Calculated properties

Formula	System	Functional	Remark	Result
clean (110) face of InSb	reaction Zn(CH3)2(g) → ZnCH3* + CH3* (dissociative adsorption; ZnCH3 goes to the Sb atom and CH3 to the In atom) at two bonded surface atoms (bare In and bare Sb), surface cell area 1.80 nm²	rev-vdW-DF2//r2SCAN+rVV10	not checked against measurements	precursor-state adsorption energy before reaction (negative = bound) -0.51 eV; reaction energy with the separated reactants as the zero of energy, to the product -0.64 eV
amorphous SiO2 with a free OH density of 1.4 nm⁻²	etch step (*O)SiF3 + H2O(g) → *OH + SiF3(OH)(g) (H2O breaking the last Si-O back bond; once the site has reacted with 2 HF), Si site with initial Si-F bond lengths of 1.56, 1.57 and 1.58 Å and Si-O of 1.59 Å, cleavage of the 1.59 Å bond, 1.45 nm² surface cell	transition-state theory on HSE06-D3(BJ)//r2SCAN+rVV10 with a ωB97M-V cluster correction	r2SCAN+rVV10 missed its lab check on barriers; a higher saddle may lie on the way; one patch of a glass that a learned potential made; one site of one small amorphous model; the surface is metastable, as it has a lower form	log₁₀[r(1 Torr, 25 °C)/s⁻¹] for reaction from the gas phase (r per free site) -7.4; log₁₀[r(1 Torr, 250 °C)/s⁻¹] for reaction from the gas phase (r per free site) -3.6; log₁₀[r(1 Torr, 600 °C)/s⁻¹] for reaction from the gas phase (r per free site) -1.5; common logarithm of the rate coefficient in s⁻¹ for crossing the barrier from the adsorbed state at 25 °C -4.2; common logarithm of the rate coefficient in s⁻¹ for crossing the barrier from the adsorbed state at 250 °C 3.1; common logarithm of the rate coefficient in s⁻¹ for crossing the barrier from the adsorbed state at 600 °C 7.0
amorphous Ga-Zn oxide (Ga:Zn = 1:5)	Zn atom (bonded to 4 O; 3.51 Å from the defect) at an O vacancy (charge +2; the missing O was bonded to 1 Ga and 2 Zn; nearest metals Zn at 1.8 Å, Zn at 1.8 Å, Ga at 2.9 Å, Zn at 3.1 Å and Zn at 3.5 Å)	HSE06 on r2SCAN geometries	such values missed their lab check; a learned potential made the glass	QCC C_Q for Zn-67 -21.0 MHz
2H-Se2W	N_Se–N_Se complex, 2H polytype, at the measured lattice, charge 0, Cs symmetry, local vibrational mode: the 3rd highest of 8, shared by the defect's N and N	DFT (PBEsol)	-	harmonic frequency 583 cm-1